At the HSE06 on r2SCAN geometries level, a Ga atom (neighbours O at 1.83, 1.83 and 1.88 Å; H at 1.55 Å; nearest metal Zn at 2.90 Å; 1.55 Å from the defect) at an O vacancy holding one H (charge -1; as H on metal; the missing O was bonded to 1 In, 1 Ga and 2 Zn; nearest metals Ga at 2.0 Å, In at 2.1 Å, Zn at 2.3 Å, Zn at 2.4 Å and In at 3.6 Å) in non-crystalline InGaZnO4 (remark: such values missed their lab check; a learned potential made the glass; it may ionize in a larger cell; metals trap two of the electrons, and in HSE06 such forms are almost never as stable as charge +1) shows a C_Q(⁷¹Ga) of -27.6 MHz and an electric field gradient asymmetry parameter of 0.07.